According to r2SCAN-D4//ωB97X-D3(BJ), the gas-phase dissociative ionization e⁻ + MoOCl(NMe2) → MoOCl + NMe2⁺ + 2 e⁻ (remark: not checked against measurements; a ground state's spin is unsure; the ion is taken intact, though it has a lower isomer) has a thermochemical threshold at 0 K of 11.86 eV.

According to TASK, an O vacancy near the interface of amorphous Al2O3 on amorphous InGaZnO4 (0.7 Å into the amorphous InGaZnO4 from interface 2) (remark: one site in one model; shallow levels aren't counted; a lower structure may be missing) has a stable charge state at the VBM of amorphous InGaZnO<sub>4</sub> of 2 e and a defect charge state with the Fermi level at the conduction band edge of amorphous InGaZnO<sub>4</sub> of 0.00 e.

According to RPBE//rev-vdW-DF2, the CoH(PF<sub>2</sub>)(PF<sub>3</sub>) adsorbate on the Al/Co-terminated CoAl(110) facet (remark: the same calculation in rev-vdW-DF2 missed its lab check) has a formation energy referenced to solid Co and gas-phase HF, PH<sub>3</sub> and H<sub>2</sub> of -3.66 eV.

According to RPBE, S replacing Ni at a (110) twin boundary in NiSi (MnP-type) (1.47 solute atoms per nm²) (remark: not checked against measurements) has a minimum E<sub>seg</sub> with respect to an equivalent bulk NiSi site (negative if bound) of -0.50 eV.

According to HSE06-D3(BJ)//r2SCAN+rVV10, the reaction In* + 3 Hacac(g) → In vacancy holding 3 H + In(acac)3(g) at a top In atom (originally bonded to 5 O) on bare bixbyite In<sub>2</sub>O<sub>3</sub>(111) surface (1.78 nm² cell) (remark: r2SCAN+rVV10 missed its lab check on which materials etch) has a net reaction energy per atom removed of -0.94 eV.

According to optB88-vdW//rev-vdW-DF2, the reaction Rh(EtCp)(cod)* → Rh(cyclo[CH2CH2CHCHCH2CHCHCH])(EtCp)* + H* on Rh(211) (cod: 1,5-cyclooctadiene) (remark: this method puts whole depositions too far uphill) has a reaction energy with each species adsorbed separately of -1.02 eV.

At the CCSD(T) with measured sublimation enthalpies and rev-vdW-DF2's formation energy of the solid level, the deposition of TiSi2(s) from TiI4(g) and 4/3 Si3H8(g), releasing 2 SiI2(g) and 16/3 H2(g) shows a Δ<sub>r</sub>H(298 K) of 1.73 eV.

At the r2SCAN-D4//ωB97X-D3(BJ) level, gaseous Ni(C2H4) (name: (ethylene)nickel) (remark: not checked against measurements) shows a vertical ionization potential of 7.04 eV, an ionization energy (adiabatic) of 7.04 eV and an electron affinity (vertical) of 0.39 eV.

At the ωB97M-V//r2SCAN+rVV10 level, SO<sub>2</sub> adsorbate on Si(111) with a complete Si–H termination layer (coverage 0.87 per nm², intact) (remark: not checked against measurements) shows an E<sub>slab</sub>+ads − E<sub>slab</sub> − E<sub>ads</sub>,free of -0.17 eV.

At the binary-encounter-Bethe (BEB) theory on Hartree-Fock orbitals with an ωB97M-V threshold level, gaseous PbOF2 (name: difluorooxolead) (remark: not checked against measurements; too low, as an outer core shell is left out) shows a total ionisation cross section σ<sub>ion</sub> for 12 eV electrons of 0.0605 Å², a total ionisation cross section σ<sub>ion</sub> for 15 eV electrons of 0.345 Å², a total ionisation cross section σ<sub>ion</sub> for 20 eV electrons of 1.35 Å², a total ionisation cross section σ<sub>ion</sub> for 30 eV electrons of 3.39 Å², a total ionisation cross section σ<sub>ion</sub> for 50 eV electrons of 5.42 Å² and a total ionisation cross section σ<sub>ion</sub> for 70 eV electrons of 6.19 Å².

At the r2SCAN+rVV10 level, Cl adatom on free-standing monolayer GaSe (remark: not checked against measurements) shows a binding energy of the free neutral atom to the sheet (positive if bound) of 1.21 eV.

According to ωB97X-D3(BJ), gaseous SnO(OH) (name: hydroxooxotin) has a harmonic frequency ω_1 (of 6 modes, lowest first) of 156 1/cm, a harmonic frequency ω_2 (of 6 modes, lowest first) of 414 1/cm, a harmonic frequency ω_3 (of 6 modes, lowest first) of 557 1/cm, a harmonic frequency ω_4 (of 6 modes, lowest first) of 624 1/cm, a harmonic frequency ω_5 (of 6 modes, lowest first) of 756 1/cm and a harmonic frequency ω_6 (of 6 modes, lowest first) of 3877 1/cm.

According to rev-vdW-DF2, the step in which adsorbed Ru(C2H5)F4 and adsorbed H react to give adsorbed RuF4 and adsorbed C2H6 on Ru(0001) (remark: this method puts whole depositions too far uphill) has a reaction energy with each species adsorbed separately of 0.23 eV.

At the r2SCAN level, an interstitial tungsten atom in corundum (Al<sub>2</sub>O<sub>3</sub>) (charge 0, atom: O with 4 Al at 1.85 to 2.21 Å and 1 W at 2.20 Å, 2.2 Å from the defect) shows a ground-state q<sub>Bader</sub>(O) of -1.64 e and a shift in the QTAIM atomic charge of O from its value in the defect-free crystal of 0.03 e.

At the r2SCAN+rVV10 level, the etch step (*O)SiF3 + COF2(g) → *OCOF + SiF4(g) (COF2 breaking the last Si-O back bond; once the site has reacted with 2 HF) on amorphous SiO2 with 4.1 OH per nm² (at the Si that starts bonded to F at 1.56, F at 1.57, F at 1.57 and O at 1.60 Å, whose 1.60 Å bond breaks, 1.45 nm² cell) (remark: one patch of a glass that a learned potential made; one site of one small amorphous model; the surface is metastable, as it has a lower form; charges from the smooth valence density) shows a partial charge (Bader) on the reacting silicon at the transition state of 3.29 e, a partial charge (Bader) on the reacting oxygen at the transition state of -1.40 e, a partial charge (Bader) on the reacting carbon at the transition state of 2.26 e and a partial charge (Bader) on the reacting fluorine at the transition state of -0.66 e.

According to HSE06 on r2SCAN geometries, a Zn atom (bonded to 4 O; 2.59 Å from the defect) at interstitial H (charge -1; as a hydroxyl; nearest metals Ga at 2.4 Å, Zn at 2.5 Å, Zn at 2.5 Å, In at 2.5 Å and Zn at 2.6 Å) in a-InGaZnO (In:Ga:Zn = 2:1:3) (remark: such values missed their lab check; a learned potential made the glass; it may ionize in a larger cell; metals trap two of the electrons, and in HSE06 such forms are almost never as stable as charge +1; includes a lasting rearrangement of the glass) has a ⁶⁷Zn quadrupole coupling C_Q (eQV_zz/h) of -27.2 MHz.